Computed values

Ce2N2Te [P-3m1] was studied in DFT-PBEsol, where its mean electron mass equals 1.79 m_e.